Computed values

[DD-PBE0 on HSE06 geometries] monoclinic zirconia (P2_1/c, no. 14), La(Zr)–Ta(Zr) complex, charge -1, spin 1/2, about C1 symmetry, nucleus: Zr with 7 O at 2.02 to 2.29 Å, 3.96 Å from the atom with the most spin (remark: hardly checked against measurements for such a metal; the isotropic part is numerically unsure by about 3 MHz; the isotropic part lacks core polarization): isotropic ⁹¹Zr hyperfine coupling a = 5.21 MHz